Computed values

Crystal	Space group	Theory	Remark	Energy of mixing from BiInO3 and LaInO3 in the Pnma structure [meV/atom]
LaBiIn2O6	No. 31	LAK	doubtful: it includes the strain energy of another functional's geometry	5.889
La3BiIn4O12	No. 6	r2SCAN0	doubtful: it includes the strain energy of another functional's geometry	2.737